Ni2SbSe3 in R-3m by r2SCAN+rVV10 -> product of resistivity and electron mean free path along the least favourable axis 25.2 ×10⁻¹⁶ Ω m²
Mn2GaGe in I4mm by r2SCAN -> product of resistivity and electron mean free path along the least favourable axis 148 ×10⁻¹⁶ Ω m², transport spin polarization P_t 10 %
Ti2VAlC in P4/mmm by r2SCAN -> product of resistivity and electron mean free path along the least favourable axis 98.4 ×10⁻¹⁶ Ω m²
MnV2Te4 in C2/m by r2SCAN -> product of resistivity and electron mean free path along the least favourable axis 261 ×10⁻¹⁶ Ω m², transport spin polarization P_t 100 %
BaYZn2Ge2 in P-3m1 by r2SCAN -> product of resistivity and electron mean free path along the least favourable axis 45.9 ×10⁻¹⁶ Ω m²
ZrCo3B2 in P6/mmm by r2SCAN -> product of resistivity and electron mean free path along the least favourable axis 23.0 ×10⁻¹⁶ Ω m²
Ag5Sb in Cmmm by r2SCAN -> product of resistivity and electron mean free path along the least favourable axis 15.0 ×10⁻¹⁶ Ω m²
Ca3Ga2Sn4 in C2/m by r2SCAN -> product of resistivity and electron mean free path along the least favourable axis 124 ×10⁻¹⁶ Ω m²
LaY2Au2Zn2Si4 in Immm by r2SCAN -> product of resistivity and electron mean free path along the least favourable axis 23.5 ×10⁻¹⁶ Ω m²
Y3Pt2AuIn3 in P-62m by r2SCAN -> product of resistivity and electron mean free path along the least favourable axis 31.4 ×10⁻¹⁶ Ω m²
Bi2PdO4 in I4cm by r2SCAN -> product of resistivity and electron mean free path along the least favourable axis 76.1 ×10⁻¹⁶ Ω m²
Co3Ni2Pd2 in C2/m by r2SCAN -> product of resistivity and electron mean free path along the least favourable axis 10.7 ×10⁻¹⁶ Ω m², transport spin polarization P_t 60 %